DFT results

Compound; Symmetry; System; Theory; Remark; Result
zirconium nitride; Fm-3m, No. 225; Ru diffusion by exchange with a vacancy, occupying the N lattice site, associated with a missing N atom; r²SCAN; -; "QTAIM (Bader) net atomic charge of Ru at the saddle point -1.52 e; magnetic moment of Ru at the transition state 0.0 Bohr magnetons; transition-state relaxation volume 21.9 Å^3; minimum Ru-N distance at the transition state 2.08 Å; minimum Ru-Zr distance at the transition state 2.41 Å"
uncovered (0001) face of ruthenium; -; "surface Ru atom (bonded to 9 Ru, and to F of the adsorbate; level with the adsorbate-free surface's top heavy atom; one of 8 alike) beside the adsorbed product of the step WF5* → WF4* + F* (earlier: WF6 dissociates at its bond to F), surface coverage 0.99 nm⁻²"; r²SCAN on r²SCAN+rVV10 geometries; the product may have lower forms; "ground-state partial charge on Ru from Bader analysis 0.12 e; Ru Bader charge (core-hole state, incl. hole charge) -0.16 e; spread of the Ru 3d5/2 initial-state shifts across like atoms (highest minus lowest) 0.06 eV"
Ru single atom on suspended monolayer h-BN containing a four-atom vacancy cluster (B + 3 nearest neighbours); -; relaxed adsorption geometry; r²SCAN+rVV10; -; "net atomic charge of Ru from Bader analysis 0.06 e; m_Hirshfeld(Ru) 1.70 Bohr magnetons; total spin moment M_tot 2 Bohr magnetons; d_min(Ru–B) 2.07 Å"
clean RuAl(110); -; "surface Ru atom (bonded to H, 6 Al and 4 Ru; level with the adsorbate-free surface's top heavy atom) beside intact adsorbed HfCp(NMe2)3, surface coverage 1.00 nm⁻²"; r²SCAN on r²SCAN+rVV10 geometries; "partly dissociated, with a bond stretched by over 18%; at best metastable, as a reacted form is lower"; "ground-state partial charge on Ru from Bader analysis -1.70 e; Ru Bader charge (core-hole state, incl. hole charge) -1.54 e"